First-principles data

Formula	Symmetry	Theory	Maximum atom-resolved spin moment [μB]
lanthanum nickel silicide La2Ni3Si2	P21/c, #14	DFT (PBE)	0.000